Cr₆Al₄Zn₂Te₁₅ (P31m); r²SCAN+rVV10 (remark: the magnetic order is undecided); maximum atomic magnetic moment μ_max 3.59 Bohr magnetons; magnetization 0.34 T; magnitude of the spin polarisation of the Fermi-level density of states 100 %; energy by which FM order is favored over the best competing order 0.0 meV per magnetic atom
Pb₂Pt₂Te (P6₃mc); r²SCAN; net magnetic moment μ 0.00 μB/atom
KPb5AlO12 (C2/m); r²SCAN; volume 15.2 Å³ per atom
Ag₅Cu (P4/mmm); r²SCAN; G-modulus 31 GPa; elastic modulus (E) 84 GPa
IrSm₂B₃ (P6/mmm), (303̄1) face; r²SCAN; surface energy per unit area 1.23 J m-2
niobium tetratelluride (P4/mcc); r²SCAN+rVV10; mass density 6.80 g/cm3; signed distance to the hull of all other phases (positive above) 18 meV atom⁻¹; E_coh per atom 3.72 eV atom⁻¹; Fermi-level density of states 0.29 per eV per atom
AlIr₆Co (P4/mmm); r²SCAN; G-modulus 150 GPa; elastic modulus (E) 388 GPa
YOs2B2 (I4/mmm), (001) surface; RPBE; ΔE_ads of undissociated N₂ at the RPBE level -0.41 eV
Ba4Sm2Cu5TaO14 (P4/mbm), interstitial O; r²SCAN (remark: 4f moments left out); binding energy of a single interstitial O atom 1.15 eV; ΔV_rel(O_i) 0.1 Å³; change in total magnetic moment of the cell on adding one O atom 0.00 Bohr magnetons; unsigned volume change induced by one extra oxygen atom 0.1 Å³
Au₂Mo₃Si₄ (I4/mmm); r²SCAN; heat of formation -0.19 eV atom⁻¹
SnZnCuLiS₄ (I4̄); r²SCAN+rVV10; heat of formation -0.80 eV atom⁻¹
Tl₃La₅ (P4/ncc), (001) face; r²SCAN (remark: on (001), C next to La, H to La and Tl); energy barrier for dissociating gaseous CH₄ on the surface (r²SCAN) 0.67 eV; energy barrier for CH₄ dissociation from the molecularly adsorbed state (r²SCAN) 0.85 eV; r2SCAN TS energy for CH₄ dissociation relative to the gas-phase molecule and clean surface 0.67 eV
half-Heusler SnAuSc; r²SCANh; calculated direct band gap 1.82 eV; calculated Eg (with SOC) 0.39 eV; mass density 8.93 g/cm3; signed distance to the hull of all other phases (positive above) -186 meV atom⁻¹
TcZr₃Y₁₁NaO₂₄ (P1); r²SCANh (remark: the magnetic order is undecided); net magnetic moment μ 0.12 μB/atom
HfSr₂Se₄ (Pbam), (201) face; r²SCAN+rVV10; ionization potential (IP) 4.76 eV
KLi5Nb6O12 (P63/mmc); r²SCAN; elongation of the equilibrium morphology 1; Wulff shape flatness 3.38; relative area of the most exposed facet family in the Wulff construction 65 %; weighted surface energy of the Wulff shape 0.89 J m-2; ΔEf (5 nm particle) -2.458 eV atom⁻¹; sphericity of the Wulff shape 0.69
Sc₂B₃C (Fmmm), (111) face; r²SCAN; surface energy per unit area 2.16 J m-2
BeZnTe₂ (Pna2₁); r²SCAN; volume 25.4 Å³ per atom
Sr₃BaTe₂Se₂ (P4/nmm), (110) face; r²SCAN+rVV10; surface energy per unit area 0.42 J m-2
InSc₁₅Fe₇PbS₃₂ (Cm); HSE; calculated electronic band gap 1.36 eV
Rb2Ta2MoTeO12 (C2); HSE; calculated direct band gap 4.24 eV; mass density 5.73 g/cm3; signed distance to the hull of all other phases (positive above) 12 meV atom⁻¹
Hf₂SrN₃ (P3̄m1); r²SCAN; net magnetic moment μ 0.00 μB/atom
V₇Mg₃C₈ (I4/m); r²SCAN; heat of formation -0.35 eV atom⁻¹
In₂SrAs₂ (P6₃/mmc); r²SCAN+rVV10; heat of formation -0.80 eV atom⁻¹